Computed values

Compound & Symmetry & Theory & Remark & Result \\
\hline
PaMo4O12 & I4/mmm & r²SCAN+U & - & nearest-neighbour Mo–O distance 1.90 Å; nearest-neighbour Pa–O distance 2.30 Å \\
AuNi$_{2}$Ti$_{2}$ & P4/mbm & r2SCAN meta-GGA & - & DOS at the Fermi level (SOC included) 0.49 per eV per atom \\
Zn$_{2}$CaBa$_{3}$ & P4/mmm & r2SCAN meta-GGA & metallic, and in good metals electrons carry most of the heat & K/μ 1.47; speed of sound (longitudinal) 2.85 km/s; shear sound velocity 1.70 km/s; average sound velocity 1.88 km/s; θ$_{D}$ 163 K; κ$_{ph}$,min 0.30 W/m-K \\
Ti$_{2}$GeC & R-3m & r2SCAN meta-GGA & - & titanium 3d occupation number per atom 2.8; Ti 3d-band center vs. E$_{F}$ (occupied states) -2.85 eV; germanium 4s occupation number per atom 1.5; Ge 4s-band center vs. E$_{F}$ (occupied states) -8.93 eV; germanium 4p occupation number per atom 2.9; Ge 4p-band center vs. E$_{F}$ (occupied states) -3.35 eV \\
Ag$_{2}$Sr$_{3}$O$_{5}$ & Immm & r2SCAN meta-GGA & - & bulk resistivity times mean free path along the axis where the product is largest 855 ×10⁻¹⁶ Ω m² \\
ZrCu$_{2}$Na$_{2}$Se$_{4}$ & C2/m & r2SCAN meta-GGA & - & nearest-neighbour Cu–Se distance 2.41 Å; nearest-neighbour Zr–Se distance 2.72 Å; nearest-neighbour Na–Se distance 2.97 Å \\
TiRu3Ga2 & P4/mmm & r2SCAN meta-GGA & - & imaginary part of the interband dielectric function at 3 eV 27; imaginary part of the interband dielectric function at 5 eV 10 \\
Mg2Cu6Ga5 & Pm-3 & r2SCAN meta-GGA & - & modulus of rigidity 53.7 GPa; elastic modulus (E) 138 GPa; Poisson's ratio (μ) 0.29; crystallographic density D$_{x}$ 7.03 g/cm³; B 108 GPa; universal anisotropic index 0.00 \\